DFT results

Compound & Theory & Remark & Result \\
\hline
glassy B19Si19O52.7N9.3 & r2SCAN+rVV10 & a learned potential made the glass & density ρ 2.167 g/cc; Young's modulus (Y) 57.3 GPa; average cation CN 3.46; mean nearest-neighbour bond distance 1.533 angstrom; energy of formation from the elements -2.43 eV atom⁻¹ \\
glassy Hf27.7Si7.8Y3.5O30.5N30.5 & r2SCAN+rVV10 & a learned potential made the glass & density ρ 8.373 g/cc; Young's modulus (Y) 152 GPa; average cation CN 5.54; mean nearest-neighbour bond distance 2.100 angstrom; energy of formation from the elements -2.55 eV atom⁻¹ \\
glassy Al15.5Y13.8Si7.1Ti1.9O61.8 & a learned potential & - & density ρ 3.767 g/cc; atomic number density 77.74 atoms/nm³; average cation coordination 5.167 \\
glassy germanium-tellurium-selenium (20 at.% Ge, 25 at.% Te and 55 at.% Se) & r2SCAN+rVV10 & a learned potential made the glass & density ρ 4.641 g/cc; Young's modulus (Y) 16.4 GPa; average coordination number 2.44; mean nearest-neighbour bond distance 2.473 angstrom; energy of formation from the elements -0.0830 eV atom⁻¹ \\
glassy La16.7Nb12.3Ta4.3O66.7 & r2SCAN+rVV10 & a learned potential made the glass & density ρ 6.016 g/cc; Young's modulus (Y) 76.5 GPa; average cation CN 6.58; mean nearest-neighbour bond distance 2.278 angstrom; energy of formation from the elements -3.38 eV atom⁻¹ \\
non-crystalline iron-cobalt-boron-phosphorus (56 at.% Fe, 20 at.% Co, 16 at.% B and 8 at.% P) & DFT (r2SCAN) & a learned potential made the glass & density ρ 7.397 g/cc; average coordination number 12.1; mean nearest-neighbour bond distance 2.472 angstrom; energy of formation from the elements -0.0475 eV atom⁻¹ \\
glassy Zn23.2Ge11.6Sn4.6Al2.1O58.6 & r2SCAN+rVV10 & a learned potential made the glass & density ρ 5.237 g/cc; Young's modulus (Y) 89.0 GPa; average cation CN 4.47; mean nearest-neighbour bond distance 1.931 angstrom; energy of formation from the elements -1.75 eV atom⁻¹ \\
glassy germanium-arsenic-sulfur (36 at.% Ge, 19 at.% As and 45 at.% S) & a learned potential & - & density ρ 3.565 g/cc; atomic number density 39.17 atoms/nm³; average coordination number 2.877 \\
glassy Si24.6La10.5O64.9 & r2SCAN+rVV10 & a learned potential made the glass & density ρ 3.737 g/cc; Young's modulus (Y) 71.5 GPa; average cation CN 4.90; mean nearest-neighbour bond distance 2.009 angstrom; energy of formation from the elements -3.23 eV atom⁻¹ \\
glassy Si20.8B15.1O64.2 & r2SCAN+rVV10 & a learned potential made the glass & density ρ 2.081 g/cc; Young's modulus (Y) 43.6 GPa; average cation CN 3.58; mean nearest-neighbour bond distance 1.530 angstrom; energy of formation from the elements -2.80 eV atom⁻¹ \\
glassy Zr20Ti13.3O66.7 & r2SCAN+rVV10 & a learned potential made the glass & density ρ 4.877 g/cc; Young's modulus (Y) 136 GPa; average cation CN 6.21; mean nearest-neighbour bond distance 2.069 angstrom; energy of formation from the elements -3.51 eV atom⁻¹ \\
glassy silicon-tellurium-sulfur (17 at.% Si, 50 at.% Te and 33 at.% S) & r2SCAN+rVV10 & a learned potential made the glass & density ρ 4.014 g/cc; Young's modulus (Y) 15.7 GPa; average coordination number 2.43; mean nearest-neighbour bond distance 2.441 angstrom; energy of formation from the elements -0.241 eV atom⁻¹ \\